HISS gives orthorhombic Cs2FeSe2 (Ibam) (remark: doubtful) a hole eff. mass (directional harmonic avg.) of 0.744 m_0. WC predicts that O3-LiCrO2 (+1.6% strain applied along the [0001] axis) (remark: not the ground state; doubtful) has a hole eff. mass (directional harmonic avg.) of 3.676 m_0. AM05 predicts that trigonal LaLuO3 (P3m1) (-1.5% strain applied along the [11-20] axis) has a hole eff. mass (directional harmonic avg.) of 1.108 m_0. r2SCAN predicts that monoclinic ordered In0.4Al0.2Ga0.4P0.8As0.2 (Cm) (-1.2% strain applied along the [100] axis) has a hole eff. mass (directional harmonic avg.) of 0.336 m_0, an energy difference ΔE with respect to the unstrained lattice of 1.363 meV per atom and a uniaxial stress (tension positive) of -1.539 GPa.